Computed values

1. chalcopyrite AgTlSe2: DFT-r2SCAN crystal density 6.671 g/cm³, average nearest-neighbour interatomic distance 2.655 angstrom, a-axis lattice constant 6.176 angstrom, c lattice constant 12.27 angstrom, avg. NN distance at the Tl site (4 neighbors) 2.697 angstrom
2. La3CuNi (Cmcm): DFT-HSE06 ΔHf -0.1 eV/atom
3. Ba2SrRuO6 (I4/m), -1% equibiaxial strain in (001): DFT-PBEsol (remark: not the ground state) electronic DOS in a window of about ±0.2 eV centered on the Fermi energy 0.520 states/eV per atom, spin polarisation of the electronic states near the Fermi level 89.61 %, largest atomic spin magnetic moment 1.045 μB, elastic strain energy 1.708 meV atom⁻¹, ⟨σ∥⟩ (tension positive) -1.960 GPa
4. WAlS4 (Cmmm): rev-vdW-DF2 electronic DOS in a window of about ±0.4 eV centered on the Fermi energy 0.550 states/eV per atom
5. ordered InP0.25As0.5Sb0.25 (I-4): DFT-HSE06 calculated minimum direct band gap 0.451 eV
6. Ta3Cu2 (I4/mmm), on the lattice of V3Cu2: DFT-HSE06 calculated energy gap 0.0 eV
7. ScTiMn4 (F-43m), under biaxial strain of -3% in the (111) plane, other dimensions fixed: DFT-PBEsol (remark: without LO-TO splitting) highest optical phonon frequency at Γ 422 1/cm
8. PbSnSSe (R-3m): DFT (LDA) (remark: doubtful: it includes the strain energy of another functional's geometry) ΔHf -0.5 eV/atom
9. In2BNAs2 (Cm): DFT-r2SCAN cell volume per atom 19 Å³/atom
10. VWIr2 (Cmmm): SevenNet-0 (machine-learned potential) ΔHf -0.5 eV/atom
11. Al2ZrO5 (Cmcm): evGW0@r²SCAN calculated energy gap 7.5 eV
12. Sc2PdAu3 (P4mm): MACE-MPA-0 (machine-learned potential) elastic modulus C44 59.33 GPa, isotropic Poisson ratio (VRH) 0.303
13. TiMnCoSn (F-43m): DFT (LDA) cell volume per atom 13 Å³/atom
14. InGaTe3 (Cmc21): BEEF-vdW ΔHf -0.3 eV/atom
15. ordered Sc0.5Al0.5N (P3m1): DFT-HSE06 calculated minimum direct band gap 4.311 eV
16. CsTiO6Cl (P312): DFT-r2SCAN crystal density 3.731 g/cm³, average nearest-neighbour interatomic distance 1.855 angstrom, a-axis lattice constant 4.898 angstrom, c lattice constant 6.688 angstrom, avg. NN distance at the Cl site (6 neighbors) 1.674 angstrom